Calculated properties

At the MACE-MPA-0 (machine-learned potential) level, TaW2N3 (space group R32) (+3% biaxial strain in the (0001) plane, other dimensions held) shows an E_strained − E_unstrained of 47.51 meV per atom and an average in-plane normal stress (+ tensile, − compressive) of 21.06 GPa.

At the LAK level, a two-dimensional crystal of InSe (indium(II) selenide) shows an EA of 4.37 eV.